DFT results

MgPbC₂N₄ (C2/m)
functional: DFT (PBE)
mean distance from the Pb site to its 6 nearest neighbours: 2.627 Å

Mg₃Pb₃Zn₂S₈ (C2/m)
functional: r2SCAN meta-GGA
mean distance from the Pb site to its 6 nearest neighbours: 2.941 Å

Pb₆SSe₂Te₃ (C2/m)
functional: DFT (PBE)
mean distance from the Pb site to its 6 nearest neighbours: 3.177 Å

Sn₂PbSiO₈ (P2)
functional: r2SCAN meta-GGA
mean distance from the Pb site to its 6 nearest neighbours: 2.129 Å

PbSiGe₂ (P2)
functional: DFT-LDA
mean distance from the Pb site to its 6 nearest neighbours: 2.940 Å

ordered PbS₀.₂₅Se₀.₂₅Te₀.₅ (C2/m)
functional: DFT-LDA
mean distance from the Pb site to its 6 nearest neighbours: 3.076 Å

Pb3SeTe2 (C2/m)
functional: r2SCAN meta-GGA
mean distance from the Pb site to its 6 nearest neighbours: 3.210 Å

PbGeSi₂O₈ (Pm)
functional: DFT (PBE)
mean distance from the Pb site to its 6 nearest neighbours: 2.152 Å